r²SCAN run on tetragonal polymorph of ZrO₂ (P42/nmc), film constrained in plane to the (111) net of the polar phase, biaxially strained by 0%, in its own energetically favored orientation (remark: the same calculation in r2SCAN+rVV10 missed its lab check) finished: mean static k value at fixed strain = 56.7, out-of-plane static permittivity at fixed strain, fourfold axis about 55° from the film normal = 59.2, lowest eigenvalue of the clamped static dielectric tensor = 17.9, middle eigenvalue of the static dielectric tensor at fixed strain = 71.6, largest principal static dielectric constant at fixed strain = 80.6
rev-vdW-DF2 run on SiH₃SiH₂ on acac-precovered Ir(111) (1.9 acac/nm²), 1.61 nm² cell, acac: acetylacetonate (remark: an adsorbed state may be short-lived; only a state on top of the layer, and a chemisorbed one may have been missed) finished: q_Bader(ads) = 0.01 e, adsorbate-induced work function change = 0.14 eV, upper end of the adsorbate's harmonic vibrational spectrum = 2158 1/cm
r²SCAN + Boltzmann transport with a constant mean free path run on L10 ZnPd (No. 123), after r2SCAN structural relaxation (remark: not checked against measurements) finished: three-axis-averaged transverse orbital Δρ/ρ(0) at Bℓ = 100 T nm (ℓ the mean free path) = 0.73 %, three-axis-averaged transverse orbital Δρ/ρ(0) at Bℓ = 1000 T nm (ℓ the mean free path) = 20 %, longitudinal Lorentz-force magnetoresistance Δρ/ρ_0 (three-axis mean, B × mean free path = 100 T nm) = 0.12 %, longitudinal Lorentz-force magnetoresistance Δρ/ρ_0 (three-axis mean, B × mean free path = 1000 T nm) = 2.8 %
HSE06 at r²SCAN's lattice run on baddeleyite-type HfO₂, B-on-Hf substitution (BHf), C1 geometry, q = -1 finished: mean separation of the defect's boron atom from 3 neighbouring oxygen atoms = 1.378 Å
HSE06 on r²SCAN geometries run on underdense amorphous InGaZnO₄ of density 5.24 g/cm³, O atom (bonded to 2 In and 1 Zn; 1.97 Å from the defect) at interstitial H (charge -1; as a hydroxyl; nearest metals Zn at 2.3 Å, Zn at 2.6 Å, In at 2.9 Å, In at 3.0 Å and In at 3.3 Å) (remark: such values missed their lab check; a learned potential made the glass; metals trap two of the electrons, and in HSE06 such forms are almost never as stable as charge +1) finished: C_Q(¹⁷O) = 3.20 MHz
PBEsol run on Si-I, vacancy-assisted diffusion of substitutional As on Si sites, path: the lowest for long-range travel, charge -1 (remark: a change of spin could lower the barrier; the same calculation in r2SCAN missed its lab check) finished: minimum eigenvalue of ΔP_ij = P_ij(saddle) − ⟨P_ij(ground state)⟩, averaged over orientations, P being the elastic dipole tensor (positive for expansion) = -11.0 eV, middle eigenvalue of ΔP = P_saddle − ⟨P_ground state⟩, with ⟨ ⟩ the average over orientations (positive for lattice expansion) = -4.7 eV, maximum eigenvalue of the elastic dipole difference P_saddle − ⟨P_gs⟩, with ⟨ ⟩ the average over orientations (positive = expansive) = 1.9 eV
rev-vdW-DF2 run on H-terminated 4H-SiC(0001) (one H per surface Si atom), band of the rock of CH3 bonded to Si (the 2nd highest in wavenumber of 3 such; 2 modes per cell) at the reacting site after the step Si-H* + SiMe3(NMe2) → Si-SiMe3* + HNMe2, cell area 1.0 nm² (remark: not checked against measurements; the product may have lower forms) finished: infrared band strength per cell for out-of-plane polarisation = 0.0 km/mol
ωB97M-V//ωB97X-D3(BJ) run on homogeneous gas reaction in which RhCl(PF₃)₂ oxidatively adds SiH₂Cl₂ to afford Rh(SiH₂Cl)Cl₂(PF₃)₂ (remark: this method missed its lab check on transition metals' reaction enthalpies; a species has a lower, rearranged form) finished: enthalpy change from reactants to products at 298 K = -43.4 kJ mol⁻¹, Gibbs free energy change for the reaction at 100 °C and 1 bar = 24.9 kJ mol⁻¹, Gibbs free energy change for the reaction at 200 °C and 1 bar = 43.6 kJ mol⁻¹, Gibbs free energy change for the reaction at 300 °C and 1 bar = 62.2 kJ mol⁻¹, Gibbs free energy change for the reaction at 400 °C and 1 bar = 80.6 kJ mol⁻¹
PBEsol ΔSCF on r²SCAN geometries run on low quartz (SiO₂), As-Mg pair (AsSi–MgSi), charge -1, atom: O with 1 As at 1.62 Å and 1 Mg at 1.99 Å, 1.6 Å from the defect (remark: such values missed their lab check) finished: O 1s core-electron binding energy shift (ΔCEBE) relative to the pristine lattice = -1.35 eV
PBEsol run on (Sr, Ti)-codoped w-GaN with Sr on 4.17% and Ti on 4.17% of cation sites, fully relaxed, single Ga₄₄Sr₂Ti₂N₄₈ SQS (remark: not checked against measurements) finished: a-axis length = 3.219 Å, cell length c = 5.218 Å
PBEsol on r²SCAN+rVV10 geometries run on vacuum-separated Hf₀.₅Zr₀.₅O₂ (101) slab containing 8 cation planes and constructed from the non-centrosymmetric orthorhombic structure (space group Pca2_1), P ∥ c, alt. Hf/Zr planes, F⁻ ads. on (+) face, O swapped for F on (−) face, 2 each per 37 Å² (remark: not checked against measurements; it may have no barrier to the lower form; only metastable) finished: electron potential energy in vacuum outside the positive polar surface minus that outside the negative one = -1.08 eV
optB88-vdW//rev-vdW-DF2 run on SiHI₂ on Si-terminated Mo₃Si(110) (remark: the same calculation in rev-vdW-DF2 missed its lab check; some starts fell apart, so it may be short-lived) finished: ΔE_form with HI, SiH₄ and H₂ gases as the energy reference = -3.33 eV
B3LYP-D4/C-PCM with no outer waters run on [GaCl₃(OH)]⁻(aq), tetrahedral shape, 2S + 1 = 1 finished: highest harmonic vibrational frequency = 3796 1/cm
harmonic transition-state theory on r²SCAN+rVV10//rev-vdW-DF2 run on elementary step CH₂C(O)CHC(CH)O* + O* → CH₂C(O)CHC(C)O* + OH* on Mo(321) (remark: the same calculation in rev-vdW-DF2 missed its lab check on barriers) finished: log10 of the forward rate constant in site⁻¹ s⁻¹ at 200 °C and unit coverages = 0.4, log10 of the forward rate constant in site⁻¹ s⁻¹ at 300 °C and unit coverages = 2.7, log10 of the forward rate constant in site⁻¹ s⁻¹ at 400 °C and unit coverages = 4.2, log10 of the reverse rate coefficient in s⁻¹ per surface site at 300 °C, for unit coverages of the reacting species = 3.9
r²SCAN on r²SCAN+rVV10 geometries run on Ru(0001) (clean surface), C atom (bonded to 2 H, C and Ru) of intact adsorbed RuCpEt(CO)2, at a coverage of 0.99/nm² (remark: at best metastable, as a reacted form is lower) finished: ground-state Bader charge of C = -0.14 e, QTAIM charge of C in the presence of the core hole, including the hole's charge = -1.05 e, adsorbate Bader electron gain in the core-hole state (overstates charge transfer) = 0.73
ωB97M-V//r²SCAN+rVV10 run on HF* on rutile SnO₂(110) fluorinated with 4.7 on-top and 4.7 bridging F per nm², coverage 0.78 × 10¹⁴ cm⁻², molecular state (remark: not checked against measurements; depends on the slab's thickness) finished: adsorption energy, defined as E(adsorbate/surface) − E(surface) − E(free adsorbate) = -0.43 eV